Calculated properties

Compound & Symmetry & Case & Theory & Result \\
\hline
BiIrSe & P213 & - & DD-r2SCANH with spin-orbit coupling & DD-r2SCANH minimum direct gap minus fundamental gap 0.44 eV \\
bismuth diselenide & #12 & - & HSE06 & calculated smallest direct gap 1.33 eV; calculated band gap with SOC 0.72 eV \\
monoclinic PrCuS2 & P21/c & (111) facet & r2SCAN & surface energy per unit area 0.62 J m⁻² \\
Cd$_{16}$Hg$_{15}$MnO$_{16}$Se$_{16}$ & #1 & - & r2SCAN & bulk elastic modulus 61 GPa \\
Ca4Al6O12S & I-43m & (110) surface & r2SCAN & surface energy per unit area 1.46 J m⁻² \\
Ge$_3$Mg$_2$O$_8$ & #12 & - & HSE06 & calculated smallest direct gap 5.55 eV; calculated band gap with SOC 5.28 eV \\
Fe2Co5 & C2/m & (401) surface & r2SCAN & r²SCAN adsorption energy E$_{ads}$ of molecularly adsorbed H$_2$ -0.21 eV \\
AsMgPt$_5$ & #123 & - & r2SCAN & calculated density 16.08 g/cm3; energy above the convex hull of competing phases -26 meV/atom; cohesive energy 5.23 eV atom⁻¹; density of states at the Fermi level 0.38 per eV per atom \\
GeNi$_{16}$P$_5$ & #2 & - & r2SCAN & calculated density 8.24 g/cm3; energy above the convex hull of competing phases -5 meV/atom; cohesive energy 4.77 eV atom⁻¹; density of states at the Fermi level 0.46 per eV per atom \\
HfNiPZr(10$\bar{1}$) surface & #11 & - & learned potential, on a structure that it relaxed and DFT didn't & CO adsorption energy E$_{ads}$ by machine-learned force field (MLFF-optimised geometry, not re-optimised with DFT) -2.06 eV \\
N$_2$NaTa & #166 & - & r2SCAN & V/N 11.9 Å³ per atom \\
Gd2BiO2 & I4/mmm & (001) surface & r2SCAN & work function Φ 5.32 eV \\